DFT results

HSE06 predicts that Bi3 In1 S6 (space group No. 160) has a calculated minimum direct band gap of 1.66 eV and a calculated fundamental gap including spin–orbit effects of 1.00 eV.